Simulation summary

DFT (PBEsol) predicts that Rb₂SnHg₂Te₄ (C2/m) (remark: doubtful: the gap is so narrow that the bands may be inverted) has a hole effective mass (harmonic mean over directions) of 0.651 m₀.